{"formula": "NiNbSi", "sg": "No. 216", "case": "(110) face, 5.9 Å thin film", "xc": "LDA", "average nearest-neighbor distance ⟨dNN⟩ [angstrom]": 2.350, "extent of the slab's atomic coordinates along the surface normal [angstrom]": 4.078, "minimum distance between any two atoms [angstrom]": 2.302}
{"formula": "Ga3InSe4", "sg": "No. 156", "case": "Pb-for-Ga substitution (site 3 of 3), 1-in-12 replacement", "xc": "GGA-PBEsol", "remark": "doubtful: the moment doesn't fit the electron count, so bands are partly filled on this k-mesh", "total magnetic moment per cell [Bohr magnetons]": 0.548, "maximum local spin moment [Bohr magnetons]": 0.091}